DFT results

According to PBEsol+DMFT, In substituting for Sc in wolframite-type ScNbO4 (P2/c) (1 in 4) has a largest lasting moment of a d shell in the paramagnet of 0.035 μB and a largest instantaneous moment of a d shell of 1.352 μB.

According to DFT-r2SCAN, a (110) slab of ZnCuLaMg (F-43m) (t_film = 12.2 Å) has a work function of 2.92 eV.

According to DFT-HSE06, a neutral Ti vacancy defect (site 2 of 2) in Ti2WNbO8 (Cmm2) (24 atoms/cell) has a density of states within about 0.4 eV of the Fermi level of 0.287 states/eV per atom.

According to BLYP, Bi5S7 (C2/m) has a density of states within about 0.4 eV of the Fermi level of 0.305 states/eV per atom.

At the DFT-PBEsol level, Ba replacing Sr (8-fold site) in Sr3SiO5 (I4/mcm) (on 1 of 12 sublattice sites) shows a substitution energy of 0.54 eV.

According to DFT-PBEsol, a (0001)-oriented film of Sn4Cu2Au (thickness t ≈ 9 Å (ordered-cell indices), In substitution at the outermost Sn sites) (remark: doubtful) has a work function of 3.82 eV.

According to r2SCAN+rVV10, a (110) slab of AlMo6Ti2 (C2/m) (t_film = 8.3 Å) has a work function of 4.13 eV.

According to DFT-PBEsol, a neutral Rh vacancy in RhSn4 (C2/m) (30-atom cell) has a density of states within about 0.4 eV of the Fermi level of 0.438 states/eV per atom.

According to DFT-r2SCAN, a (100)-oriented film of MoB (roughly 8 Å in thickness, outermost Mo sites occupied by Ta) has a density of states within about 0.2 eV of the Fermi level of 0.588 states/eV per atom.

According to DFT-HSE06, Mn substituting for V (site 1 of 2) in V4Mo3 (R-3m) (1 in 16) has a substitution energy of 1.59 eV.

According to PBEsol+SOC, a (110) slab of Al4Ru5Mn (P4/mmm) (t_film = 4.2 Å) has a surface energy of 2.62 J/m2.

At the MEAM (force field) level, Cu5Pt (P2/m) (remark: without LO-TO splitting) shows a top optical phonon of 216 cm-1.